bare Ru(0001), reaction C2H3O2* → C2H3O* + O* at a full inhibitor layer of acetic acid (bound by AcOH → C2H3O2* + ½ H2; 7.6 per nm²), 1.57 nm² cell by transition-state theory on optB88-vdW//r2SCAN+rVV10 (remark: r2SCAN+rVV10 missed its lab check on layers' densities and losses; faster ways of decomposing weren't searched; other bonds change too; the product can fall back, so it assumes a further step that takes 1 s; the products may lie far above their lowest places) -> base-10 logarithm of the per-site net rate in s⁻¹ at 150 °C, assuming no competing reactions -24.3, base-10 logarithm of the per-site net rate in s⁻¹ at 250 °C, assuming no competing reactions -19.7, base-10 logarithm of the per-site net rate in s⁻¹ at 350 °C, assuming no competing reactions -16.5, base-10 logarithm of the per-site net rate in s⁻¹ at 450 °C, assuming no competing reactions -14.2
a-HfO2 with an OH site density of 6.7 sites/nm², reaction O-[C6H15Si]* + HfCp(NMe2)3 → O-Hf(C5H5)(NMe2)2* + [C6H15Si]NMe2 (HfCp(NMe2)3 = (cyclopentadienyl)tris(dimethylamido)hafnium) at a full inhibitor layer of butyl(dimethylamino)dimethylsilane (bound by SiMe2(nBu)(NMe2) + H* → SiC6H15* + C2H7N; 2.5 per nm²), 1.19 nm² cell, gas at 10 Pa by transition-state theory on optB88-vdW//r2SCAN+rVV10 (remark: not checked against measurements; from a constrained structure, not a true saddle; one patch of a glass that a learned potential made; the final products' energy is unknown; with estimated vibrations) -> base-10 logarithm of the per-site net rate in s⁻¹ at 150 °C, assuming no competing reactions -48.8, base-10 logarithm of the per-site net rate in s⁻¹ at 250 °C, assuming no competing reactions -40.8, base-10 logarithm of the per-site net rate in s⁻¹ at 350 °C, assuming no competing reactions -35.4
bare tungsten(110), reaction Hf(NMe2)4 → C8H23HfN4* + H* (by C-H scission; Hf(NMe2)4 = tetrakis(dimethylamido)hafnium) at a full inhibitor layer of (dimethylamino)trimethylsilane (bound by SiMe3(NMe2) → SiC5H14N* + ½ H2; 2.0 per nm²), less one molecule per cell,, 1.48 nm² cell, gas at 10 Pa by transition-state theory on optB88-vdW//r2SCAN+rVV10 (remark: not checked against measurements; an unconfirmed saddle; with estimated vibrations) -> base-10 logarithm of the per-site net rate in s⁻¹ at 150 °C, assuming no competing reactions 4.1, base-10 logarithm of the per-site net rate in s⁻¹ at 250 °C, assuming no competing reactions 4.1, base-10 logarithm of the per-site net rate in s⁻¹ at 350 °C, assuming no competing reactions 4.0
SiOCH, modeled as methylated amorphous SiO2 with 2.8 Si-CH3 and 1.4 OH per nm², reaction O-H* + Hf(NO3)4 → O-Hf(NO3)3* + HNO3, 1.45 nm² cell, gas at 10 Pa by transition-state theory on optB88-vdW//r2SCAN+rVV10 (remark: r2SCAN+rVV10 missed its lab check on sticking probabilities; one patch of a glass that a learned potential made; other bonds change too; the product isn't quite the equation's; the saddle covers only an earlier part of the step; the slab may have a lower form) -> base-10 logarithm of the per-site net rate in s⁻¹ at 150 °C, assuming no competing reactions 4.1, base-10 logarithm of the per-site net rate in s⁻¹ at 250 °C, assuming no competing reactions 3.6, base-10 logarithm of the per-site net rate in s⁻¹ at 350 °C, assuming no competing reactions 2.7, base-10 logarithm of the per-site net rate in s⁻¹ at 450 °C, assuming no competing reactions 1.9